DFT results

Sr<sub>2</sub>Rh<sub>2</sub>Sb(110) [C2/c] by r²SCAN -> surface energy σ 0.87 J m-2
Fe<sub>2</sub>Co<sub>3</sub>Al(010) [Cmmm] by r²SCAN -> surface energy σ 2.41 J m-2
Zn<sub>2</sub>WO<sub>4</sub>(24-1) [C2/c] by r²SCAN -> surface energy σ 0.38 J m-2
δ-Ni<sub>2</sub>Al<sub>3</sub>(02-21), NSP calculation by r²SCAN -> surface energy σ 2.00 J m-2
Ir4AgB3 [Pmmm], (001) surface by r²SCAN -> surface energy σ 1.43 J m-2
Y<sub>2</sub>CuO<sub>4</sub>(310) [Cmce] by r²SCAN -> surface energy σ 1.29 J m-2
Zn<sub>8</sub>Ta<sub>15</sub>WN<sub>32</sub>(021) [Cm] by r²SCAN -> surface energy σ 1.64 J m-2
YMoN<sub>3</sub>(111) [Pna2<sub>1</sub>] by r²SCAN (remark: may be polar) -> surface energy σ 1.50 J m-2
TiW<sub>2</sub>Re(221) [F-43m] by r²SCAN -> surface energy σ 3.58 J m-2
RuCu<sub>2</sub>Zn<sub>5</sub>(211) [I4/mmm] by r²SCAN -> surface energy σ 1.39 J m-2
Mg3MoO6 [R3], (10-17) surface by r2SCAN+U -> surface energy σ 1.13 J m-2
Nb4CoSi [P4/mcc], (221) surface, no spin by GGA-PBEsol -> surface energy σ 2.81 J m-2